DFT results

tetragonal GaGe2Sb (I-42d, tetragonal) was studied in HSE06, where its D(E) averaged from about 0.4 eV below to about 0.4 eV above E_F equals 0.020 states/eV per atom.
Within vdW-DF-C09, tetragonal AgZn2MnS4 (silver zinc manganese sulfide) (I-42m, tetragonal) is found to have a D(E) averaged from about 0.4 eV below to about 0.4 eV above E_F of 0.292 states/eV per atom, a spin polarization around the Fermi energy of 98.03 % and a largest atomic spin magnetic moment of 3.813 Bohr magnetons.
Within r2SCAN+SOC, Ba6PtAu2Zn (R3) is found to have a D(E) averaged from about 0.4 eV below to about 0.4 eV above E_F of 0.787 states/eV per atom.
The (100) face of tetragonal intermetallic Zr4CoNi (I422, tetragonal) (slab thickness = 6.3 Å) was studied in PBEsol, where its D(E) averaged from about 0.2 eV below to about 0.2 eV above E_F equals 1.249 states/eV per atom.